Computed values

| Formula | Symmetry | Case | Theory | Remark | Result |
|---|---|---|---|---|---|
| La2CoH6 | Fm-3m | - | DFT (r2SCAN) | - | largest site-resolved magnetic moment 1.26 μB; Js 0.00 T; unsigned degree of spin polarisation at EF 0.00 %; E(lowest non-FM order) − E(FM) -37 meV per magnetic atom |
| FeCo4(121) | I4/m | - | DFT (r2SCAN) | - | work function 4.9 eV |
| NiP2O6 | C2/c | - | r²SCAN+U | not an altermagnet | degree of spin polarisation of a current flowing in the best direction 0.00 %; maximal altermagnetic spin-splitting energy 0.00 eV; average altermagnetic spin splitting 0.000 eV |
| Li2CaSiO4 | I-42m | - | r²SCAN+rVV10 | - | bulk modulus K 107 GPa |
| Na2HgGeSe4 | I-4 | - | DFT (r2SCAN) | - | calculated density 4.56 g/cc; energy above the convex hull of competing phases 24 meV/atom; E_coh 2.79 eV per atom |
| Ca3MgMnO6 | R-3c | - | r²SCAN+U | - | calculated density 3.88 g/cc; energy above the convex hull of competing phases -8 meV/atom |
| CuNbTe2 | P21/m | j: 0.24, double counting: fixed, bands: pbesol, kelvin: 600 | PBEsol+DMFT at 600 K with J = 0.24 eV and a fixed double counting, paramagnetic | - | computed paramagnetic-phase band gap from dynamical mean-field theory 0.0 eV; DMFT mass enhancement 1/Z 1.07; γ_DMFT per f.u. 3.7 mJ/(mol K²); maximum persistent local moment μ_loc (one Cartesian component, paramagnetic DMFT) 0.06 μB; largest equal-time local moment ⟨m_z²⟩^(1/2) from dynamical mean-field theory (DMFT) 1.648 μB |
| CaPd3O4 | Pm-3n | - | DFT (r2SCAN) | - | G-modulus 61 GPa; elastic modulus 164 GPa |
| SrTeO4 | I4_1/a | - | DFT (r2SCAN) | - | G-modulus 36 GPa; elastic modulus 94 GPa |
| Hg4Se3S | Pmn2_1 | - | r²SCAN+rVV10 | - | mean atomic volume 28 Å3/atom |
| NiV2Te2O10 | P-1 | start: r²SCAN | spin-polarised G₀W₀@r²SCAN (with r²SCAN+U's spin-orbit coupling added) | - | spin–orbit-corrected G₀W₀(r²SCAN) bandgap 2.99 eV; CBM spin splitting (G0W0+SOC, r²SCAN starting point) 0.00 eV; onset of unoccupied d states measured from the conduction band bottom (G0W0+SOC, r2SCAN starting point) 0.00 eV |
| Ba10Gd2Y3Cu15O35 | P2/m | - | DFT (r2SCAN) | - | magnetization M 0.0 μB per atom |